According to r2SCAN+rVV10//rev-vdW-DF2, the reaction SiH3I* → SiH2I* + H* on Si-terminated ZrSi2(021) (axes c < a < b) (remark: the same calculation in rev-vdW-DF2 missed its lab check) has an E_a from the adsorbed reactant of 0.26 eV and an apparent activation energy relative to the gas-phase reactant of -0.31 eV.
At the CCSD(T)//PBE0-D3(BJ) level, the gas-phase reaction GaMe2(OiPr) + NH3 → GaMe(NH2)(OiPr) + CH4 (remark: not checked against measurements) shows a reaction enthalpy at 298 K of -52.1 kJ mol⁻¹.
At the rev-vdW-DF2 level, the reaction CH2N* → CH2* + N* on Al-terminated γ-TiAl(110) shows a C–N distance in the transition state, breaking bond of 2.00 Å, an abs(ν_imag) at the TS, rigid slab of 446 cm⁻¹, a transition-state net Bader charge of the adsorbate of -2.68 e and an E_ZPE(TS) − E_ZPE(IS) of -0.09 eV.
According to r²SCAN, an O atom (bonded to 1 In, 1 Ga and 2 Zn; 3.54 Å from the defect) at interstitial H (charge -1; as H on metal; nearest metals Ga at 1.6 Å, Zn at 1.8 Å, Zn at 2.9 Å, Zn at 3.2 Å and Zn at 3.3 Å) in am-InGaZnO4 (remark: not checked against measurements; a learned potential made the glass; the structure isn't a minimum in HSE06; usually not the lowest form at this charge; without the cell's charged background, about 0.2 eV higher per unit of positive charge; with the core hole its sign may differ) has an initial-state chemical shift of the O 1s binding energy from its mean in the defect-free film of -0.09 eV and an O 1s binding energy shift in the initial-state approximation, relative to the same atom without the defect of -0.11 eV.
According to LDA, Pca2₁ ZrO2 with 9.38% Ce on the cation sites (zero pressure, one Zr29Ce3O64 SQS) has a lattice constant a of 5.235 Å, a cell parameter b of 5.056 Å and a unit-cell parameter c of 5.077 Å.
At the r2SCAN ΔSCF level, Bi on Si's site next to interstitial Si in diamond cubic Si [Fd-3m] (charge -1, atom: Si with 3 Si at 2.28 to 2.34 Å and 1 Bi at 2.52 Å, part of the defect) (remark: such values missed their lab check; one k-point can split like atoms by about 0.3 eV; the frozen core may make Si's shifts 10 to 20% too large) shows a Si 2p core-level binding energy shift from the defect-free crystal of -0.73 eV, a Si 2p BE shift due to initial-state effects, relative to the perfect lattice of -0.54 eV and a final-state contribution to the Si 2p core-level shift relative to the perfect crystal of -0.19 eV.
At the PBEsol (partly with r2SCAN force constants) + T-matrix and Boltzmann transport level, O(i) in c-BN (1×10²⁰ cm⁻³ of defects in the -2 charge state, neglecting phonon-carrier scattering) (remark: the same calculation in r2SCAN missed its lab check on dopants that give free carriers; the defect's scattering is probably a little low) shows a defect contribution to the mean phonon scattering rate at 3 THz of 1.0 ns⁻¹, a defect contribution to the mean phonon scattering rate at 4 THz of 3.4 ns⁻¹, a defect contribution to the mean phonon scattering rate at 6 THz of 21 ns⁻¹, a defect contribution to the mean phonon scattering rate at 8 THz of 120 ns⁻¹, a defect contribution to the mean phonon scattering rate at 12 THz of 220 ns⁻¹ and a defect contribution to the mean phonon scattering rate at 16 THz of 230 ns⁻¹.
According to HSE06-D3(BJ)//r2SCAN+rVV10 with a CCSD(T) cluster correction, the etch step (*O)2SiF2 + H2O(g) → (*O)SiF2(OH) + *OH (H2O breaking the Si-O back bond) on F-terminated α-quartz SiO2(0001) (9.7 F/nm²) (simulation cell of 1.44 nm²) (remark: not checked against measurements) has a pre-reaction adsorption energy (negative = favorable) of -0.28 eV and a reaction energy ΔE_r (product relative to isolated reactants) of -0.05 eV.